Simulation summary

According to DFT (PBEsol), Mn2YBiO6 (manganese yttrium bismuth oxide) (R3) has a volume of 11.6 Å³/atom.

According to r2SCAN meta-GGA, HfTiFe10 (C2/m) (remark: doubtful) has a volume of 12.6 Å³/atom.